Simulation summary

[LAK on r2SCAN geometries] heavily tin-doped AlP (F-43m, 1.5×10²¹ dopant atoms/cm³ on 6.25% of the aluminum sites), periodic array of neutral dopants, at the undoped r2SCAN lattice, no spin-orbit coupling (remark: not checked against measurements): E_V(doped) − E_V(undoped) with the host cores aligned = -0.075 eV, spectral weight P_Km(k) of the valence band edge state = 99 %, fraction of the valence band edge state on tin = 1.8 %, conduction-band shift ΔE_c relative to the undoped crystal, aligned at the host cores = -0.102 eV, retained spectral weight at the conduction band minimum (CBM) = 99 %, proportion of the CBM wavefunction residing on Sn = 8.9 %
[transition-state theory on rev-vdW-DF2//r2SCAN+rVV10] β-Si3N4(0001) with 6.0 OH and 6.0 NH per nm², etch step (*N)SiF3 + HF(g) + NH3(g) → *NH + NH3(g) + SiF4(g) (HF breaking the last Si-N back bond, with NH3 as the proton's relay; once the site has reacted with 2 HF), 1.50 nm² cell (remark: r2SCAN+rVV10 missed its lab check on barriers; a higher saddle may lie on the way; a proton is already shared or passed in the adsorbed state; the adsorbed state has already changed a bond; the surface is metastable, as it has a lower form): log10 of the forward rate constant (s⁻¹) at 25 °C, starting from the adsorbed reactant = -8.2, log10 of the forward rate constant (s⁻¹) at 250 °C, starting from the adsorbed reactant = 0.7
[ωB97M-V//r2SCAN+rVV10] YF3(010) with one added YF3 unit, reaction Y* + 3 F* + 2 Sn(acac)2(g) → YF(acac)2(g) + 2 SnF(acac)(g) at the added Y atom (originally bonded to 6 F), 1.66 nm² cell (remark: r2SCAN+rVV10 missed its lab check on which materials etch): energy of the overall reaction per atom removed = 1.76 eV
[ωB97M-V//ωB97X-D3(BJ)] the gas-phase protolysis TiH2CpCl + H2 → TiH3Cp + HCl (remark: this method missed its lab check on transition metals' reaction enthalpies): molar reaction enthalpy Δ_rH at T = 298 K = 199.9 kJ mol⁻¹, ΔG of reaction at 100 °C and 1 bar = 187.4 kJ mol⁻¹, ΔG of reaction at 200 °C and 1 bar = 184.2 kJ mol⁻¹, ΔG of reaction at 300 °C and 1 bar = 181.0 kJ mol⁻¹, ΔG of reaction at 400 °C and 1 bar = 177.9 kJ mol⁻¹
[r2SCAN+rVV10] Pd_4 on hydroxylated monoclinic HfO2(-111) (2.3 terminal, 2.3 bridging OH per nm²), lowest form found, unreacted with the surface (remark: this method missed its lab check; may include a change of the surface itself): E_b/n relative to isolated adatoms (positive = attractive) = 0.12 eV, E_(N−1) + E_1 − E_N (adsorbed clusters and isolated adatom) = 0.93 eV, E_b/n relative to isolated gas-phase atoms (positive = bound) = 2.85 eV, fragmentation energy into adsorbed clusters of 2 and 2 atoms = 1.17 eV
[ωB97M-V/C-PCM//B3LYP-D4] the aqueous oxidation of the Si-H bond of SiH2(OH)-H by peracetic acid, 3 further explicit waters, etchant at 1 mol/L, multistep oxidation (remark: this method missed its lab check; in ωB97M-V/SMD it lies below a neighboring minimum, so is no barrier from that side): G_rel of the 2nd TS (2 H transfers, T = 25 °C, zero at isolated reactants) = 72.2 kJ mol⁻¹
[r2SCAN+rVV10] a-Y2O3, reaction Y-O + HCl → Y-Cl + H-O of one molecule with one Y-O bond, at one 2.16 Å bond picked as typical, with the attacked Y bonded to 5 O, and the leaving O to 4 Y at angles of 103°, 116° and 137° to the bond (remark: this method missed its lab check on reaction energies; a learned potential made the glass; other bonds change too; the search is unsure in glasses with a metal; the molecule falls apart with no barrier; the attacked bond doesn't fully break; includes a lasting rearrangement of the glass): reaction Gibbs energy at 25 °C and 1 bar partial pressure of each gas = 0.24 eV, reaction Gibbs energy at 400 °C and 1 bar partial pressure of each gas = 0.85 eV, reaction Gibbs energy at 900 °C and 1 bar partial pressure of each gas = 1.64 eV
[rev-vdW-DF2//r2SCAN+rVV10] clean nickel (111) surface, reaction MoCl5 → MoCl4* + Cl* (dissociative adsorption), 0.83 nm² cell (remark: not checked against measurements): E_ads before reaction (negative = bound) = -3.74 eV, E_rxn (product vs. separated reactants) = -3.81 eV, reaction energy at the most stable site found, from separated reactants to product = -4.08 eV